## PbSi6C5Ge2 [R3m]
rev-vdW-DF2 results
volume: 14.6 Å³/atom

## ZrSSe [P3m1]
PET-MAD-S 1.6 (machine-learned potential) results
remark: doubtful: it includes the strain energy of another functional's geometry
enthalpy of formation: -1.68 eV per atom